1. amorphous indium gallium zinc oxide with an atomic ratio of In:Ga:Zn = 5:1:6, O atom (neighbours Ga at 1.87 Å (which has 4 O), Zn at 2.01 Å (4 O), In at 2.09 Å (5 O); 2.37 Å from the defect) at an O vacancy (charge +2; the missing O was bonded to 2 In and 1 Zn; nearest metals Zn at 2.1 Å, In at 2.4 Å, In at 2.4 Å, Zn at 3.0 Å and In at 3.3 Å): r²SCAN ΔSCF (remark: not checked against measurements; a learned potential made the glass; includes a lasting rearrangement of the glass; without the cell's charged background, about 0.2 eV higher per unit of positive charge) O 1s core-level binding energy shift relative to the O average in the defect-free film 0.47 eV
2. monoclinic HfO2(001) on amorphous SiO2, O atom (bonded to 1 Si at 1.61 Å and 2 Hf at 2.25 to 2.31 Å; 4.6 Å from the defect's centre; 0.2 Å into the monoclinic HfO2 from the interface) at an O vacancy with 2 La in place of 2 Hf beside it (charge -1; spin moment 1 μB; 0.9 Å into the monoclinic HfO2 from the interface) in a stack: HSE06 ΔSCF (remark: atoms' shifts narrowly missed their lab check; one small model of the interface; the mean of any spin-split line; includes a wider rearrangement of the stack) ΔBE of O 1s (reference: mean line inside monoclinic HfO2, defect absent) 0.31 eV